First-principles data

Ga2GeSe2Si (R3m); r²SCAN+rVV10; magnetic moment 0.00 μB per atom
type-I clathrate Ge15P8Te4; DFT-PBEsol; magnetic moment 0.00 μB per atom
MnRu2Te (Fm-3m); DFT-r2SCAN; magnetic moment 1.23 μB per atom
Cd3Na14O20Sb4 (P1); DFT-r2SCAN; magnetic moment 0.00 μB per atom
titanium niobium molybdenum oxide TiNb6MoO20 (Pm); rev-vdW-DF2; magnetic moment 0.00 μB per atom
weberite-type La3O7Ta; r²SCANh; magnetic moment 0.00 μB per atom
niobium indium carbide Nb2In2C (P6_3/mmc); DFT-r2SCAN; magnetic moment 0.00 μB per atom
AgPbRu2O7 (Imma); DFT-r2SCAN; magnetic moment 0.00 μB per atom